We ran LDA on a neutral P vacancy (next to 1 B) in Ga3Al2B3P8 [P222] (32-atom cell, from the pure elements) (remark: doubtful: it includes the strain energy of another functional's geometry) and found that its formation energy is 3.1 eV.
When Nb5Ni4P4 [P-1] is calculated with HSE, the density of states N(E) averaged over approximately E_F ± 0.4 eV is 0.297 states/eV per atom.
We ran vdW-DF on the (10-10) surface plane of Y3Ag3Si2Ge [No. 189] (18.1 Å film) (remark: doubtful: it includes the strain energy of another functional's geometry) and found that its surface formation energy is 1.4 J m⁻².
We ran GGA-PBEsol on the (1 0 0) surface plane of Ag2Al [No. 12] (14.8 Å film) and found that its density of states N(E) averaged over approximately E_F ± 0.2 eV is 0.286 states/eV per atom.
We ran GGA-PBEsol on Sc4TiMnNi6 [No. 164] and found that its energy relative to the composition-weighted average of Sc2MnNi3 and Sc2TiNi3 in their P63/mmc forms is 6.148 meV/atom.
When Sn(In) (site 2 of 2) in Sc12ZnIn3 [No. 123] (1 in 6) is calculated with GGA-PBEsol, the ΔE_sub is -0.7 eV.
When the (11-20) surface plane of BaTiH4 [No. 166] (8.6 Å film) is calculated with HSE12s (remark: doubtful: it includes the strain energy of another functional's geometry), the surface formation energy is -0.2 J m⁻².
When CaMnC2O6 [R-3] is calculated with BEEF-vdW, the largest single-site spin moment (m_max) is 4.540 μ_B.
When the (1 0 0) surface plane of CaPt2Ga2 [No. 139] (6.1 Å film) is calculated with GGA-PBEsol, the E_vac − E_F is 3.9 eV.
When Si(Al) (2-fold site) in RuAl5 [No. 140] (10% Si) is calculated with GGA-PBEsol, the density of states N(E) averaged over approximately E_F ± 0.4 eV is 0.389 states/eV per atom.
We ran GGA-PBEsol on the (1 0 0) surface plane of Hf2Rh2Au [No. 127] (11.0 Å film) and found that its surface formation energy is 2.0 J m⁻².
We ran rev-vdW-DF2 on the (1 0 0) surface plane of Ba2Y2Bi2S [No. 139] (12.9 Å film) and found that its E_vac − E_F is 2.8 eV.